Computed values

triclinic GaSO3Cl2F (P-1) / r²SCAN0 / magnetization M: 0.00 Bohr magnetons per atom
cubic SnCuSc (F-43m) / DFT (r2SCAN) / magnetization M: 0.00 Bohr magnetons per atom
cubic Co3Ge7 (Im-3m) / DFT (r2SCAN) / magnetization M: 0.00 Bohr magnetons per atom
rhombohedral HgCaO2 (R-3m) / r²SCANh / magnetization M: 0.00 Bohr magnetons per atom
tetragonal Mn5Li3Te8 (P-4m2) / DFT (r2SCAN) / magnetization M: 1.38 Bohr magnetons per atom
monoclinic NbSc5N6 (C2/m) / DFT (r2SCAN) / magnetization M: 0.00 Bohr magnetons per atom
orthorhombic magnesium silicon nitride (Pna21) / DFT (r2SCAN) / magnetization M: 0.00 Bohr magnetons per atom
LiMg4MnTi18N24 (Immm) / DFT (r2SCAN) / magnetization M: 0.00 Bohr magnetons per atom
ZnSe (P4/nmm) / optB86b-vdW / magnetization M: 0.00 Bohr magnetons per atom
rhombohedral HfGe2N4 (R-3m) / HSE06+D3 / magnetization M: 0.00 Bohr magnetons per atom
tetragonal InAsS4 (I-4) / DFT (r2SCAN) / magnetization M: 0.00 Bohr magnetons per atom
tetragonal ThBiNSe2 (P4/nmm) / hybrid DFT (HSE06) / magnetization M: 0.00 Bohr magnetons per atom